First-principles data

reaction CCC* → C2* + C* on Si-terminated TiSi(210) (axes b < c < a) / optB88-vdW//rev-vdW-DF2 (remark: the same calculation in rev-vdW-DF2 missed its lab check; the surface itself rearranges) / activation barrier relative to the adsorbed reactant: 2.01 eV
thermal-mode ALD Rh on Rh(111) (precursor: Rh(2,4-pentanedionate)(CO)<sub>2</sub>, co-reactant: N<sub>2</sub>H<sub>4</sub>), doses: 10 Pa for 2 s then 100 Pa for 10 s, with 5 s purges, acac: acetylacetonate / a mean-field microkinetic model on RPBE//rev-vdW-DF2 (worse than guessing on published processes) (remark: this model missed its lab check; the model has no sink for the precursor's carbon, so any that stays limits growth; no growth of Rh, with solid C favoured; that may be false, as this functional puts deposition too far uphill; not yet steady) / net Rh loading per cycle at T = 100 °C: 0.00 atoms/nm²
TaF<sub>4</sub> adsorbed on the (10-12) facet of TaSi<sub>2</sub> with Si as the terminating layer / optB88-vdW//rev-vdW-DF2 (remark: the same calculation in rev-vdW-DF2 missed its lab check) / adsorption energy, with more negative values meaning stronger binding: -2.38 eV / E<sub>form</sub> (ref. Ta(s), HF(g), H<sub>2</sub>(g)): -5.61 eV
otherwise chlorine-terminated Si(001)-2×1 surface, reaction Si3H8(g) → Si2H5* + SiH3* (dissociative adsorption) at the two atoms of one dimer (bare Si and bare Si), calculated in a cell of 2.36 square nanometers / rev-vdW-DF2//r2SCAN+rVV10 (remark: not checked against measurements) / adsorption energy E<sub>ads</sub> of the reactant (negative = exothermic): -0.78 eV / reaction energy relative to the separated reactants: -2.59 eV
AlN(10-10), with one F on each top Al and one H on each top N, after replacing 2.2 N per nm² by 3 F each, reaction N(surface) + 3 HF(g) → 3 F(surface) + NH3(g), simulation cell with a 0.93 nm² cross-section parallel to the surface / rev-vdW-DF2//r2SCAN+rVV10 (remark: not checked against measurements; a rebuilt layer, which a real surface needn't reach) / coverage-averaged reaction energy, 0 → this coverage: -2.23 eV / incremental reaction energy, averaged from 1.1 per nm² up to this coverage: -2.36 eV
amorphous In-Ga-Zn oxide (In:Ga:Zn = 1:2:1), Ga atom (bonded to 4 O at 1.81 to 1.92 Å) (the highest in coupling of 3 such), defect-free, quenched sample 2 / HSE06 on r2SCAN geometries (remark: such values missed their lab check; a learned potential made the glass) / NQCC C_Q for Ga-71: 19.0 MHz
aqueous complexation of [Si(OH)<sub>4</sub>] by C<sub>2</sub>H<sub>2</sub>O<sub>4</sub> to produce [Si(C<sub>2</sub>HO<sub>4</sub>)(OH)<sub>3</sub>(H<sub>2</sub>O)], ligand, in any protonation state: oxalate / DLPNO-CCSD(T)/CBS//B3LYP-D4 plus ωB97M-V/SMD solvation with no outer waters (remark: not checked against measurements, and ωB97M-V/SMD's mean absolute error on binding constants is 8.1 log units) / log_10 K (25 °C): -8.2
β-Ga2O3 in C2/m, Ta on Ga's site, on the 4i site with 6 O neighbours at a mean 2.00 Å / HSE06 (remark: a lower state may be missing; a further charge may be stable) / max. stable charge state q: 2 e / lowest stable charge state: 0.00 e